First-principles data

Ta2Si (I4/mcm), no spin by r²SCAN => atomic volume 16.0 Å^3/atom
CoSO3·5H2O (P1) by r2SCAN+rVV10 => E_form -1.11 eV atom⁻¹
simple hexagonal Sn, no spin by r2SCAN+rVV10 => E_form 0.08 eV atom⁻¹ [experiment: Sn (gray, Fd-3m): formation enthalpy -2.1 kJ/mol (298 K, relative to white Sn)]
ordered Sc0.8In0.2N (C2/m) by r²SCAN => calculated band gap 1.11 eV